First-principles data

With LDA, we obtain for Ba₂Pt₃ [P3̄m1, no. 164] a ΔE_f of -0.55 eV/atom.
Calculations on BaSO4 [Cmcm] with r2SCAN yield a ΔE_f of -2.41 eV/atom. When BaSO4 (barite, Pnma) is measured, the formation enthalpy is -1465 kJ/mol (298 K).
Calculations on Nb₄Pd [Fmmm, no. 69] with HSE06 yield a ΔE_f of -0.16 eV/atom.
With vdW-DF-cx, we obtain for LiAgTa₂O₆ [R3, no. 146] a ΔE_f of -2.46 eV/atom.
Calculations on KRhO₂ [Fd3̄m, no. 227] with LDA (remark: doubtful: it includes the strain energy of another functional's geometry) yield a ΔE_f of -1.31 eV/atom.
Calculations on Ga2In2TeS3Se2 [P1] with rev-vdW-DF2 (remark: doubtful: it includes the strain energy of another functional's geometry) yield a ΔE_f of -0.53 eV/atom.
Calculations on SnGe₄C₇ [P3m1, no. 156] with LDA yield a ΔE_f of 0.77 eV/atom.
With HSE06, we obtain for ordered Sr₀.₅Ca₀.₅Te [R3̄m, no. 166] (remark: doubtful: it includes the strain energy of another functional's geometry) a ΔE_f of -1.89 eV/atom.
With LDA, we obtain for ScBiS [P4/nmm, no. 129] a ΔE_f of -1.07 eV/atom.
Calculations on La2PdIrGa4 [Amm2] with r²SCAN+SOC (remark: doubtful: it includes the strain energy of another functional's geometry) yield a ΔE_f of -0.79 eV/atom.
Calculations on ordered Ti₀.₇₅Zr₀.₂₅ [P6̄m2, no. 187] with PBEsol yield a ΔE_f of 0.05 eV/atom.
With PET-OMat-S+D3(BJ) (machine-learned potential), we obtain for BiSb3Se6 [Pm] a ΔE_f of -0.31 eV/atom.
Calculations on TaNi₂Cu [P4/mmm, no. 123] with OFR2 yield a ΔE_f of -0.11 eV/atom.
Calculations on W₂OF₈ [C2/m, no. 12] with LDA (remark: doubtful: it includes the strain energy of another functional's geometry) yield a ΔE_f of -2.69 eV/atom.
Calculations on Ga₄BiSb₃ [I4mm, no. 107] with rVV10 yield a ΔE_f of 0.03 eV/atom.
Calculations on Ti₂PtCuAl₂ [P6̄m2, no. 187] with HSE06 yield a ΔE_f of -0.66 eV/atom.
With r²SCAN-L, we obtain for trigonal lithium hexafluorozirconate a ΔE_f of -3.55 eV/atom.
With r2SCAN, we obtain for TaRh [P2/m] a ΔE_f of -0.48 eV/atom.
With r2SCAN, we obtain for WB2 [Pmmn] a ΔE_f of -0.35 eV/atom.
With PBEsol, we obtain for CdGaAsSe [R3m, no. 160] a ΔE_f of -0.40 eV/atom.
With PET-OMAD-S (machine-learned potential), we obtain for BaYAgSTeSe [Cmc2₁, no. 36] a ΔE_f of -1.51 eV/atom.
With HSE06, we obtain for Sc₃Pd₂Au [P4/mmm, no. 123] a ΔE_f of -0.98 eV/atom.
With r2SCAN, we obtain for Na2HgSiS3Se [Cm] a ΔE_f of -0.89 eV/atom.
Calculations on NiAgSn [I4/mmm, no. 139] with LDA yield a ΔE_f of -0.04 eV/atom.